{"formula": "monoclinic hafnium(IV) oxide", "xc": "PET-OMAD-S (machine-learned potential)", "orientation-averaged phonon thermal conductivity at 300 K [W m⁻¹ K⁻¹]": 11.46, "average κ_L at 300 K (isotopically pure) [W m⁻¹ K⁻¹]": 11.51, "observed": "thermal conductivity 1.14 W/(m K) (monoclinic)"}
{"formula": "MgO2 (magnesium dioxide)", "sg": "Pnnm, no. 58", "xc": "DFT (PBEsol)", "orientation-averaged phonon thermal conductivity at 300 K [W m⁻¹ K⁻¹]": 39.55, "average κ_L at 300 K (isotopically pure) [W m⁻¹ K⁻¹]": 41.59}
{"formula": "GaHg2AgTe4", "sg": "I-42m, no. 121", "xc": "DFT (r2SCAN)", "remark": "doubtful", "orientation-averaged phonon thermal conductivity at 300 K [W m⁻¹ K⁻¹]": 0.823, "c-axis component of the lattice thermal conductivity tensor at 300 K [W m⁻¹ K⁻¹]": 0.674}
{"formula": "ordered Ba0.25Sr0.75O", "sg": "Pm-3m, no. 221", "case": "at 6 GPa", "xc": "PET-MAD-S 1.6 (machine-learned potential)", "orientation-averaged phonon thermal conductivity at 300 K [W m⁻¹ K⁻¹]": 6.543, "average κ_L at 300 K (isotopically pure) [W m⁻¹ K⁻¹]": 6.561}